DFT results

ωB97M-V without VV10//ωB97X-D3(BJ) gives gaseous NbCl5(PMe3) (name: pentachloro(trimethylphosphine)niobium) (remark: not checked against measurements) an average static electronic dipole polarizability of 27.5 Å³.